Calculated properties

Crystal  Symmetry  Case  Theory  Result
As4S3Se3  -  two-dimensional crystal, biaxially strained in plane by +2%  PET-OMat-S (machine-learned potential)  energy relative to the unstrained cell 3.444 meV/atom; mean in-plane stress, positive in tension 0.731 N/m
CuSnO2  -  two-dimensional crystal, uniaxial Δa/a_0 = +1.6%, with a the shortest lattice vector  PET-OMat-S (machine-learned potential)  energy relative to the unstrained cell 1.316 meV/atom; uniaxial stress, positive in tension 0.714 N/m
Sn5Ge  F222  -3% biaxial strain in the (001) plane  PET-OMAD-S (machine-learned potential)  energy relative to the unstrained cell 12.40 meV/atom; mean in-plane stress, positive in tension -2.691 GPa
tetragonal InTe  -  under uniaxial strain of -2.25% in the [110] direction  vdW-DF-C09  energy relative to the unstrained cell 2.166 meV/atom; uniaxial stress, positive in tension -0.973 GPa